Calculated properties

PBEsol gives germanium incorporated on the aluminum sublattice in zinc-blende AlAs (F4̄3m) (defect charge of +1) a Ge-As bond length (4 nearest As atoms) of 2.47 angstrom and a harmonic germanium–arsenic stretch constant for the 4 closest arsenic atoms of 6.0 eV/Å².